Calculated properties

Task: estimate the DFT (r2SCAN) result for AgNdO6Ti2 (Pmc21) (remark: 4f moments left out).
Answer: total magnetic moment per atom 0.00 μB per atom

Q: What does DFT (r2SCAN) give for HgTiO3 (R-3)?
A: The total magnetic moment per atom is 0.00 μB per atom.